DFT results

Crystal, Symmetry, Functional, Net magnetic moment [μB/atom]
monoclinic Li2TiO3, "Cc, No. 9", DFT-PBE, 0.0
tetragonal Pb3Hf2O7, "I4/mmm, No. 139", HSE06+D3, 0.0
trigonal GeBr2, "P-3m1, No. 164", r2SCAN+rVV10, 0.0
tetragonal BaSr2Hf2O7, "I4/mmm, No. 139", DFT-PBE, 0.0